At the r2SCAN level, Ge2Sn4SiC [Amm2] (-1.6% uniaxial strain along [100]) shows a lattice constant a of 4.059 Å, a lattice constant b of 8.271 Å, a lattice constant c of 11.88 Å, a density of 5.499 g/cm³, a mean distance to the nearest neighbour of 2.332 Å and a shortest distance from Ge to its first shell of neighbours of 2.074 Å.